Computed values

GGA-PBEsol predicts that monoclinic In₂GaAlP₄ in Cm, #8 (-1.2% isotropic strain within the (100) plane) (remark: without LO-TO splitting) has a highest optical phonon frequency at Γ of 425 cm⁻¹.
SevenNet-0 (machine-learned potential) predicts that Cu2SiO3 in Cmc21 (remark: doubtful; without LO-TO splitting) has a highest optical phonon frequency at Γ of 1092 cm⁻¹.
BLYP gives cubic Mg₂C in Fm3̄m, #225 (+3% isotropic strain within the (001) plane) (remark: without LO-TO splitting) a highest optical phonon frequency at Γ of 361 cm⁻¹.
r²SCAN gives tetragonal Au₂ZnGeS₄ in I4̄2m, #121 (remark: without LO-TO splitting) a highest optical phonon frequency at Γ of 356 cm⁻¹.
HSE06 gives L12 Ni₃Ge (-1.5% isotropic strain within the (111) plane) (remark: without LO-TO splitting) a highest optical phonon frequency at Γ of 320 cm⁻¹.
HSE06 predicts that monoclinic Na₃TaSe₃S in Cm, #8 (remark: without LO-TO splitting) has a highest optical phonon frequency at Γ of 415 cm⁻¹.
HSE06 predicts that tetragonal MgLaAg₂Al in I4̄m2, #119 (remark: without LO-TO splitting) has a highest optical phonon frequency at Γ of 255 cm⁻¹.
rVV10 gives trigonal Pt₄S₂Se₅Te in P3m1, #156 (+1% isotropic strain within the (0001) plane) (remark: without LO-TO splitting) a highest optical phonon frequency at Γ of 278 cm⁻¹.
optB86b-vdW predicts that IrRhZnGa in F-43m (remark: without LO-TO splitting) has a highest optical phonon frequency at Γ of 219 cm⁻¹.
HSE06 gives GaAl3P3Sb in Cm (-3% uniaxial strain along [010]) (remark: without LO-TO splitting) a highest optical phonon frequency at Γ of 434 cm⁻¹.
LDA predicts that monoclinic Mg₂C₃ in C2/m, #12 (+1.5% isotropic strain within the (100) plane) (remark: without LO-TO splitting) has a highest optical phonon frequency at Γ of 1747 cm⁻¹.
HSE06 predicts that orthorhombic NaAu₂PSe₄ in I222, #23 (pressure: 1.5 GPa) (remark: without LO-TO splitting) has a highest optical phonon frequency at Γ of 449 cm⁻¹.
MACE-MPA-0 (machine-learned potential) predicts that tetragonal K₂HgTe₂ in I4/mmm, #139 (remark: doubtful: it relaxed to a cell whose proportions differ from the given one's by over 8%; without LO-TO splitting) has a highest optical phonon frequency at Γ of 187 cm⁻¹.
PET-OMat-S (machine-learned potential) gives LiCuAl2Se4 in I-42m (remark: without LO-TO splitting) a highest optical phonon frequency at Γ of 398 cm⁻¹.
PET-OMAD-S+D3(BJ) (machine-learned potential) gives Ba3NAs in P63/mmc (remark: without LO-TO splitting) a highest optical phonon frequency at Γ of 490 cm⁻¹.
r²SCAN predicts that C40 VSi2 in P6222 (remark: without LO-TO splitting) has a highest optical phonon frequency at Γ of 428 cm⁻¹.
r²SCAN gives NaLiSc2Te4 in I-4 (remark: without LO-TO splitting) a highest optical phonon frequency at Γ of 257 cm⁻¹.
PET-OMAD-S (machine-learned potential) predicts that orthorhombic ordered Hf₀.₅Zr₀.₅N in Pmma, #51 (remark: without LO-TO splitting) has a highest optical phonon frequency at Γ of 637 cm⁻¹.
r2SCAN+D3(BJ) predicts that C3IN in P21/m (remark: without LO-TO splitting) has a highest optical phonon frequency at Γ of 2290 cm⁻¹.
PET-OMAD-S (machine-learned potential) predicts that tetragonal CsZn₄BiAs₂ in P4/mmm, #123 (pressure: 0.5 GPa) (remark: without LO-TO splitting) has a highest optical phonon frequency at Γ of 223 cm⁻¹.
HISS gives tetragonal Mg₂AgGaTe₄ in I4̄2m, #121 (+4.5% [001] uniaxial strain, lateral dimensions fixed) (remark: without LO-TO splitting) a highest optical phonon frequency at Γ of 252 cm⁻¹.
PET-OMAD-S+D3(BJ) (machine-learned potential) gives CSe2 in Cmce (at 4.5 GPa) (remark: doubtful: it relaxed to a cell whose proportions differ from the given one's by over 8%; without LO-TO splitting) a highest optical phonon frequency at Γ of 1259 cm⁻¹.
HISS predicts that cubic Co₃Ni in Pm3̄m, #221 (pressure: 4.5 GPa) (remark: without LO-TO splitting) has a highest optical phonon frequency at Γ of 324 cm⁻¹.
MACE-MPA-0 (machine-learned potential) gives hexagonal YC₂ in P6/mmm, #191 (remark: without LO-TO splitting) a highest optical phonon frequency at Γ of 584 cm⁻¹.